[r2SCAN+U] Mg24Zn4PdV3O32 (Immm) (remark: the magnetic order is undecided): largest atomic moment = 2.23 μB, magnetisation = 0.06 T, lead of parallel spins over the best other order = -25.6 meV per magnetic atom
[r2SCAN meta-GGA] Ce₂Sr₆O₉ (Cmcm) (remark: the magnetic order is undecided): largest atomic moment = 0.91 μB, magnetisation = 0.08 T, lead of parallel spins over the best other order = 0.0 meV per magnetic atom
[r2SCAN meta-GGA] gadolinium aluminate (Ia-3) (remark: the magnetic order is undecided): largest atomic moment = 6.88 μB, magnetisation = 0.68 T, lead of parallel spins over the best other order = -3 meV per magnetic atom; vs expt.: GdAlO3 (Pnma): ordered moment 6.1 μB (for Gd, below 0.83 of the Néel temperature, neutron diffraction)
[r2SCAN+U+rVV10] V₂Mn₂₃O₅₀ (R-3) (remark: the magnetic order is undecided): largest atomic moment = 3.96 μB, magnetisation = 0.90 T, lead of parallel spins over the best other order = 0.0 meV per magnetic atom